Calculated properties

HISS predicts that (V_N + O) near the interface of polar-oriented Al0.25Ga0.75N with overlying Si3N4 (1.4 Å deep in Al0.25Ga0.75N, measured from interface 1, its cation face (0001) adjoining Si3N4) (remark: one site in one model; shallow levels aren't counted) has a stable charge state q at E_F = E_V (Al0.25Ga0.75N) of 1 e and a lowest-energy charge state with the Fermi level at the Al0.25Ga0.75N CBM of -1 e.